Calculations on Ba₂Ga₆Se₁₁ (P1, triclinic) with r2SCAN+rVV10 yield an energy of formation of -1.1 eV per atom.
With r²SCAN, we obtain for TlTaS₃ (Cmc2₁, orthorhombic) an energy of formation of -0.9 eV per atom.
With r2SCAN+rVV10, we obtain for Rb₂MgHfS₄ (I4̄2m, tetragonal) an energy of formation of -1.6 eV per atom.
As measured, BaF2 (Fm-3m) has a formation enthalpy of -286.9 kcal/mol (single crystal, 298 K). Calculations on orthorhombic BaF2 (Pnma) with r²SCAN yield an energy of formation of -4.2 eV per atom.
In experiments on BaPtCl6 (phase not stated), the formation enthalpy is -284.9 kcal/mol (298 K). With r²SCAN, we obtain for BaPtCl6 (R-3) an energy of formation of -1.5 eV per atom.
With r²SCAN, we obtain for Li₂GeSi (P4/mmm, tetragonal) an energy of formation of -0.2 eV per atom.
With r²SCAN, we obtain for Eu3Hg2 (P4/mbm) an energy of formation of -0.5 eV per atom.
Calculations on ScAu2Si2 (I4/mmm) with r²SCAN yield an energy of formation of -0.4 eV per atom.